Simulation summary

compound  symmetry  system  functional  remark  result
adsorbate-free Cu(111)  -  surface Cu atom (bonded to 9 Cu, and to Zn of the adsorbate; 0.1 Å above the adsorbate-free surface's top heavy atom; one of 2 alike) beside intact adsorbed ZnEt2, adsorbed at a surface density of 0.67 × 10¹⁴ per cm²  RPBE ΔSCF on r2SCAN+rVV10 geometries  its lab check passed, but had no case like this; at best metastable, as a reacted form is lower  Cu 2p3/2 core-level binding energy relative to E_F (calibrated against one experimental peak) 932.69 eV; ΔE_B(Cu 2p3/2) relative to the substrate line -0.12 eV
HfO2  Pca21  Si on Hf's site next to interstitial O, charge -2, at a 3-fold site of O, C1 symmetry, local vibrational mode: the highest of 3 found about its light atoms, mainly a stretch of Si-O  PBEsol at r2SCAN's lattice  its lab check passed, but had no case like this  harmonic vibrational wavenumber 828 1/cm
ordered Ga0.75Al0.25P  No. 215  W interstitial (W_i), ordered alloy, under the most favorable growth conditions for the defect, Δμ_W = 0 eV relative to the elemental phase  r2SCAN with HSE06 band edges  a lower state may be missing; the defect may not keep this charge in a larger cell; not checked against measurements  formation energy E_f of the defect with charge -1 for a Fermi level at the top of the valence band 7.35 eV
monolayer of NbOI2-structured TaOFCl with its F above and its Cl below  -  optimized after seeding polar displacements  LDA  the same calculation in r2SCAN+rVV10 missed its lab check; it has no polar well  polar displacement of the metals along the metal-oxygen chain axis 0.000 Å
RuCp2 adsorbed on bare rutile GeO2(110)  -  molecularly adsorbed at 0.93 per nm²  rev-vdW-DF2//r2SCAN+rVV10  not checked against measurements; depends on the slab's thickness  ΔE_ads (negative means binding) -0.88 eV
breaking of the silicon-silicon bond in SiF3-SiH2F (a molecular model of silicon) by HF under aqueous conditions  -  extra explicit waters: 3, etchant: 1 M, mechanism: associative  PBE0-D3(BJ)/SMD//B3LYP-D4  this method missed its lab check; the change with temperature is unreliable  log10 k (Eyring, per bond, k in s⁻¹, 80 °C, 1 M etchant) -3.4
LiF(100) surface  -  ligand transfer F* + NbCl5 → Cl* + NbFCl4, which hands Cl to a top Li atom (originally bonded to 5 F), 1.18 nm² slab cell  r2SCAN+rVV10  -  ZPE correction to the activation energy from the adsorbed state 0.01 eV; ZPE(TS) − ZPE(separated reactants) 0.02 eV; change in zero-point energy on adsorption, before reaction 0.01 eV; zero-point energy correction to the reaction energy, from separated reactants to separated products 0.00 eV
amorphous indium-zinc oxide (1:2 In:Zn)  -  O atom (bonded to 1 In and 3 Zn; 3.81 Å from the defect) at interstitial H (charge +1; as a hydroxyl; nearest metals Zn at 2.3 Å, Zn at 2.4 Å, Zn at 2.5 Å, In at 2.6 Å and Zn at 2.7 Å)  r2SCAN  such values missed their lab check; a learned potential made the glass; includes a lasting rearrangement of the glass  C_Q(¹⁷O) -2.34 MHz; asymmetry η_Q of the quadrupole coupling tensor 0.70
amorphous indium-zinc oxide (2:1 In:Zn)  -  Zn atom (neighbours O at 1.97, 2.00 and 2.03 Å; H at 1.62 Å; nearest metal Zn at 2.70 Å; 1.62 Å from the defect) at an O vacancy holding one H (charge -1; as H on metal; the missing O was bonded to 2 In and 2 Zn; nearest metals Zn at 2.1 Å, Zn at 2.2 Å, In at 2.5 Å, In at 2.5 Å and In at 3.2 Å)  r2SCAN  not checked against measurements; a learned potential made the glass; the structure isn't a minimum in HSE06; it may ionize in a larger cell; metals trap two of the electrons, and in HSE06 such forms are almost never as stable as charge +1; includes a lasting rearrangement of the glass; without the cell's charged background, about 0.2 eV higher per unit of positive charge; with the core hole its sign may differ  initial-state Zn 1s core-level binding energy shift relative to the Zn average in the defect-free film 0.71 eV; initial-state Zn 1s core-level shift (CLS) from the same atom's binding energy in the pristine structure 0.56 eV
Co adatom at a close-packed Pt(100) step  -  -  transition-state theory on r2SCAN+rVV10  this method missed its lab check on barriers  periphery-diffusion hopping rate per path along the foot of the step at 25 °C 13 s⁻¹; periphery-diffusion hopping rate per path along the foot of the step at 100 °C 2900 s⁻¹; periphery-diffusion hopping rate per path along the foot of the step at 250 °C 1.4e+06 s⁻¹; periphery-diffusion hopping rate per path along the foot of the step at 400 °C 4.2e+07 s⁻¹
Ta on Hf's site near the interface of monoclinic HfO2(001) on amorphous SiO2  -  1.0 Å into monoclinic HfO2 from interface 2, site bonded to 7 O  HSE06  one site in one model; this method missed its lab check  vertical level above the valence band of monoclinic HfO2, charge +1 to 0 5.85 eV; Franck-Condon shift in the final state of the +1 → 0 charge transition 0.99 eV; vertical level above the valence band of monoclinic HfO2, charge 0 to +1 3.79 eV; Franck-Condon shift in the final state of the 0 → +1 charge transition 1.08 eV; 1D configuration coordinate offset ΔQ, charge states +1/0 4.6 amu^½ Å
NiAl  Pm-3m  Sc migration by the vacancy mechanism, on Ni's site, paired with a vacancy of Ni  r2SCAN  -  Q_Bader(Sc), lowest-energy state 1.28 e; magnetic moment of Sc in the lowest-energy state 0 μB; defect-induced volume change upon relaxation, lowest-energy state 10.8 Å^3; shortest Sc–Al interatomic distance in the most stable configuration 2.65 Å; shortest Sc–Ni interatomic distance in the most stable configuration 2.79 Å
O(2×2)/Ru(0001) surface with hcp-site O at 1/4 ML coverage  -  surface O atom (bonded to Ru, and to C of the adsorbate; 0.8 Å above the adsorbate-free surface's top heavy atom) beside reacted dicobalt hexacarbonyl tert-butylacetylene (split into C12H9Co2O6 (on O and Ru) and H (on Ru)), adsorbed at a surface density of 0.57 × 10¹⁴ per cm²  r2SCAN on r2SCAN+rVV10 geometries  other products may be lower  net Bader charge of the oxygen atom in the ground state -1.11 e; O Bader charge (core-hole state, incl. hole charge) -0.73 e
NiSi2  Fm-3m  F migration by the interstitial mechanism, at the highest saddle for diffusion in three dimensions, F next to 2 Si and 1 Ni  r2SCAN  -  closest F-Si contact 1.81 Å; closest F-Ni contact 2.17 Å; shortest distance from F to any Si site of the undistorted host lattice 1.53 Å; jump length λ of the fluorine atom 1.91 Å
gas-phase protolysis Ta((CH3)3CN)(N(CH3)2)3 + N2H4 → Ta((CH3)3CN)(N(CH3)2)2(NH2NH) + HN(CH3)2  -  -  r2SCAN-D4//ωB97X-D3(BJ)  the same calculation in ωB97M-V missed its lab check on transition metals' reaction enthalpies  Δ_rH(298 K) -24.1 kJ/mol
N adatom on Au(100)  -  -  transition-state theory on PBEsol with r2SCAN+rVV10's prefactor  the same calculation in r2SCAN+rVV10 missed its lab check on barriers  jump rate per path along the easiest diffusion direction at 25 °C 6.1e+07 s⁻¹; jump rate per path along the easiest diffusion direction at 100 °C 6.6e+08 s⁻¹; jump rate per path along the easiest diffusion direction at 250 °C 9.9e+09 s⁻¹; jump rate per path along the easiest diffusion direction at 400 °C 4.5e+10 s⁻¹
0.5 ML O(3-fold hollow)/Mo(110)-(2×1)  -  C atom (in C8H21N2Si; bonded to 3 H and C; one of 4 alike) of reacted SiH2(NEt2)2 (split into C8H21N2Si (on O) and H (on Mo)), adsorbed at a surface density of 0.55 × 10¹⁴ per cm²  r2SCAN ΔSCF on r2SCAN+rVV10 geometries  not checked against measurements; other products may be lower; the hole is probably overscreened in this small cell  core-level C 1s binding-energy shift (relative to C bonded to 3 H and C in gaseous SiH2(NEt2)2, after adding the adsorbate-free surface's work function) -0.10 eV; final-state (screening) part of the C 1s shift (relative to C bonded to 3 H and C in gaseous SiH2(NEt2)2, after adding the adsorbate-free surface's work function) -1.02 eV
Mg at the Σ5 (001) twist grain boundary in fcc Ir  -  substituting for Ir, 1.35 solute atoms per nm²  PBEsol + Landauer transport  the same calculation in r2SCAN missed its lab check on pure metals' clean boundaries; may not be converged  RA_doped − RA_clean 0.089 fΩ m²; RA product 0.690 fΩ m²; mean electron reflectance 58.5 %; areal Landauer conductance 0.8475 ×10¹⁵ S/m²
monoclinic ZrO2  P21/c  Au on Zr's site, charge +2, spin 1/2, about C1 symmetry, nucleus: O with 3 Zr at 2.17 to 2.24 Å, with the most spin  PBEsol on HSE06 geometries  -  ¹⁷O Fermi contact term -22.9 MHz; axial component of the ¹⁷O hyperfine tensor, (A∥ − A_iso)/2 -83.2 MHz; eQV_zz/h at the ¹⁷O nucleus -7.96 MHz; Voronoi atomic spin population ρ 0.553 electrons
unsaturated bond on a Ge atom bonded to three other Ge atoms, close to the interface of HfO2 on Ge(001)  -  0.6 Å into the Ge from interface 1, the upper (001) face of Ge against HfO2, total charge 0, reaction: Ge• + HCl → Ge-Cl + H  r2SCAN+rVV10  one path at one site in one model; the released atom ends up bonded, not free; an end point may not be fully relaxed; more than one step, with one saddle converged; the path dips below its start; not checked against measurements  forward energy barrier 0.54 eV
O vacancy near an interface of the HfO2/SiO2/Si(001) stack  -  0.1 Å inside the amorphous HfO2 layer from interface 3 (second SiO2/HfO2 boundary), 2 Hf and 1 Si neighbours bonded  HISS  one site in one model; a lower structure may be missing; the same calculation in HSE06 missed its lab check  U_eff (q = +1) -2.14 eV
HfZrO4  Pc  Ga on Hf's site next to Y on Zr's site, polar orthorhombic phase, Hf and Zr in alternate (001) planes, charge -1, spin 1/2, about C1 symmetry, nucleus: Hf with 7 O at 2.03 to 2.28 Å, 4.58 Å from the atom with the most spin  PBEsol on HSE06 geometries  this charge is never the stable one  Voronoi atomic spin population ρ 0.001 electrons
amorphous phase of LaAlO3  -  reaction Al-O + CH3OH → Al-OCH3 + H-O of one molecule with one Al-O bond, for cleavage of an individual 1.72 Å Al–O bond chosen for a low-lying transition state, target Al bearing 4 O, departing O shared by 1 Al and 2 La at 103° and 143° to that bond  transition-state theory on r2SCAN+rVV10  not checked against measurements; a learned potential made the glass; other bonds change too; may be several orders of magnitude too high; the search is unsure in glasses with a metal; rough, as the saddle's unstable mode wasn't resolved; the attacked bond doesn't fully break; a higher saddle may lie on the way; no tunnelling or back reaction  log10 per-bond rate (s⁻¹, equilibrated with 1 bar of gas, 25 °C) -8.7
amorphous In-Ga oxide (In:Ga = 1:5)  -  O atom (bonded to 3 Ga; 3.92 Å from the defect) at interstitial H (charge -1; as H on metal; nearest metals Ga at 1.6 Å, Ga at 2.1 Å, In at 2.9 Å, Ga at 3.0 Å and Ga at 3.0 Å)  r2SCAN  such values missed their lab check; a learned potential made the glass; usually not the lowest form at this charge  C_Q(¹⁷O) 4.78 MHz; asymmetry η_Q of the quadrupole coupling tensor 0.70
Ni2Al3  No. 164  vacancy-assisted In migration, starting from In_Ni + V_Ni, lowest-energy pair with In moved to the Al site  PBEsol on r2SCAN geometries  not checked against measurements; the host rearranges differently round the pair and the lone vacancy  solute–vacancy binding energy (positive = attractive) 0.83 eV
gaseous Co(SiH3)(CO)3  -  name: tricarbonyl(silyl)cobalt  G0W0@ωB97X-D3(BJ)//ωB97X-D3(BJ)  not checked against measurements  E_B of occupied level 13 (numbered from the HOMO, degenerate levels grouped) 18.9 eV; E_B of occupied level 14 (numbered from the HOMO, degenerate levels grouped) 19.5 eV; E_B of occupied level 15 (numbered from the HOMO, degenerate levels grouped) 34.8 eV
divanadium nitride  No. 162  vacancy-assisted Pt migration, substitutional on the V site, paired with a V vacancy, chemical potentials limited by the elemental phases or spontaneous vacancy formation, competing compounds neglected  RPBE on r2SCAN geometries  the same calculation in r2SCAN missed its lab check; diffusion in real samples may be far faster  E_a for diffusion, equilibrium c_v, V-rich 4.52 eV; E_a for diffusion, equilibrium c_v, N-rich 3.25 eV
α-cristobalite SiO2(101) with a single-silanol density of 4.9 nm⁻²  -  reaction O-GaEt(OH)* + H2O → O-Ga(OH)2* + C2H6 (co-reactant's ligand exchange; following O-H* + GaEt3 → O-GaEt2* + C2H6 and then O-GaEt2* + H2O → O-GaEt(OH)* + C2H6; the grafted Ga is bonded to one O and one OH of the surface), A_cell = 1.63 nm²  HSE06-D3(BJ)//r2SCAN+rVV10 with a ωB97M-V cluster correction  not checked against measurements; includes a rearrangement of the surface  reactant E_ad (negative for exothermic adsorption) -0.99 eV
structurally rearranged model of a-Si3N4 with F and NH species  -  one impact of a neutral 50 eV Ar atom, 30° from the surface normal, b = 0.63 Å from N (1.0 Å below top) and b = 1.27 Å from H (0.8 Å below top), T_slab = 0 K  r2SCAN molecular dynamics  one trajectory, not a mean; a learned potential made the glass  maximum recoil energy of any F target atom 8.45 eV; maximum recoil energy of any H target atom 3.16 eV
amorphous indium gallium zinc oxide with an atomic ratio of In:Ga:Zn = 3:1:1  -  In atom (bonded to 4 O; to 5 O without the defect; 3.07 Å from the defect) at an O vacancy (charge +2; the missing O was bonded to 4 In; nearest metals In at 2.2 Å, In at 2.5 Å, In at 2.6 Å, In at 2.7 Å and In at 3.1 Å)  LAK on r2SCAN geometries  such values missed their lab check, which had only other elements; a learned potential made the glass  C_Q(¹¹⁵In) -87 MHz
TS of the addition reaction OsO4(g) + SiH2Cl2(g) → OsO3(SiH2ClO)Cl(g)  -  along the singlet reaction coordinate  ωB97X-D3(BJ)  -  absolute frequency of the imaginary mode 150 1/cm; Hirshfeld partial charge summed over the first reactant's atoms 0.13 e
NO on θ-CuAl2(101), Al/Cu termination  -  -  r2SCAN+rVV10//rev-vdW-DF2  the same calculation in rev-vdW-DF2 missed its lab check on binding energies  harmonic ΔG_ads at 200 °C, 10 Pa -1.82 eV; harmonic ΔG_ads at 300 °C, 10 Pa -1.56 eV; harmonic ΔG_ads at 400 °C, 10 Pa -1.30 eV